Simulation summary

ScSeCl, neutral Cl antisite on the Se site (Cl_Se) in a sheet, pure-element reservoirs, 36-atom supercell by GGA-PBEsol → formation enthalpy -0.29 eV
CaLa2Ru [C2/m], (100) surface, 12.6 Å film by HSE12 → electronic DOS in a window of about ±0.2 eV centered on the Fermi energy 0.437 states/eV per atom
NiTe [R3m] by r²SCAN+rVV10+SOC → electronic DOS in a window of about ±0.2 eV centered on the Fermi energy 0.544 states/eV per atom
ordered Zr₀.₇₅Ti₀.₂₅O₂ [No. 8] by HSE → ΔHf -3.50 eV per atom
NdOI [No. 129] by PBEsol+SOC (remark: doubtful: the differences between the cells may be largely numerical noise or rounding) → net magnetization 0.99 Bohr magnetons per atom
BaCaCuAl [R3m], Zn substituting for Al, 1 in 7 by LDA (remark: doubtful: it includes the strain energy of another functional's geometry) → energy of substitution 0.25 eV
HBiSe₂O₆ [No. 9], two-dimensional (2D) nanosheet, 3-layer slab by r²SCAN+D3(BJ) (remark: doubtful) → electron affinity 2.31 eV
InGa₅AlSb₇ [No. 8], neutral Sb antisite on the Ga site (Sb_Ga) (site 4 of 5), pure-element reservoirs, 28-atom supercell by LDA (remark: doubtful: it includes the strain energy of another functional's geometry) → formation enthalpy 1.53 eV
FrPbF₃ [No. 221], Ge atom occupying a Pb lattice site (Ge_Pb), on 1 of 7 sublattice sites by r²SCAN → unit-cell parameter a 4.804 Å, average bond length at the dopant site (6 nearest neighbors) 2.241 Å, volume change per atom -3.073 %
cobalt monogermanide (CoGe) [No. 62] by r²SCAN+rVV10 → ΔHf -0.08 eV per atom
epsilon-Fe₃Ge, Ni atom occupying a Fe lattice site (Ni_Fe), on 1 of 18 sublattice sites by LDA → electronic DOS in a window of about ±0.4 eV centered on the Fermi energy 0.800 states/eV per atom, DOS spin polarization near EF -34.04 %, net magnetic moment of the simulation cell (spin only) 36.57 Bohr magnetons, highest spin moment of any atom 2.258 Bohr magnetons
Ag₃Zn₄Al₄(100) surface [No. 2], film thickness 14.1 Å by GGA-PBEsol → vacuum work function 4.38 eV
ScAg₄(110) surface [No. 87], film thickness 13.8 Å by r²SCAN+SOC → vacuum work function 4.22 eV
Ta₂Nb₂Mn [No. 139] by GGA-PBEsol → softest optical mode frequency at q = 0 (negative if unstable) 73.52 cm^-1
TiRu₂Pt₂Al₃ [No. 99] by GGA-PBEsol → ΔHf -0.87 eV per atom
AgZnInSe₃(010) surface [No. 8], film thickness 8.3 Å by HSE → average nearest-neighbour interatomic distance 2.486 Å, slab thickness between the outermost nuclei 7.013 Å, minimum atomic pair distance r_min 2.400 Å